{"compound": "CdSe", "space_group": "#216", "system": "sheared along [1-10] on (111), cell otherwise free to relax", "method": "r²SCAN", "stored elastic energy under 38.5% shear deformation [meV atom⁻¹]": 106.1}
{"compound": "Co", "space_group": "#194", "system": "[2-1-13] tensile deformation with full transverse and shear relaxation", "method": "GGA-PBEsol", "remark": "past the first instability in PBEsol", "E_strain at tensile strain ε = 8.8% [meV atom⁻¹]": 62.3, "E_strain at tensile strain ε = 10% [meV atom⁻¹]": 77.3, "E_strain at tensile strain ε = 10.6% [meV atom⁻¹]": 85.2, "E_strain at tensile strain ε = 11.2% [meV atom⁻¹]": 92.7, "E_strain at tensile strain ε = 11.9% [meV atom⁻¹]": 100.1, "E_strain at tensile strain ε = 12.5% [meV atom⁻¹]": 107.3}
{"compound": "InP", "space_group": "F-43m", "system": "ordered alloy with Ge on 1 of 8 In sites, neutral In7GeP8 cell of symmetry F-43m, in shear on (111) along [11-2], other stresses relaxed", "method": "r²SCAN", "stored elastic energy under 21% shear deformation [meV atom⁻¹]": 56.0, "stored elastic energy under 24.5% shear deformation [meV atom⁻¹]": 73.4, "stored elastic energy under 28% shear deformation [meV atom⁻¹]": 92.6, "stored elastic energy under 31.5% shear deformation [meV atom⁻¹]": 113.3, "stored elastic energy under 35% shear deformation [meV atom⁻¹]": 134.8, "stored elastic energy under 38.5% shear deformation [meV atom⁻¹]": 156.8}
{"compound": "TaSi2", "space_group": "#180", "system": "C40-type, sheared along [0001] on the (11-20) plane, remaining stresses relaxed to zero", "method": "r²SCAN", "stored elastic energy under 1.4% shear deformation [meV atom⁻¹]": 1.3, "stored elastic energy under 3.5% shear deformation [meV atom⁻¹]": 8.3, "stored elastic energy under 7% shear deformation [meV atom⁻¹]": 32.8, "stored elastic energy under 10.5% shear deformation [meV atom⁻¹]": 72.7, "stored elastic energy under 14% shear deformation [meV atom⁻¹]": 126.5, "stored elastic energy under 17.5% shear deformation [meV atom⁻¹]": 191.1}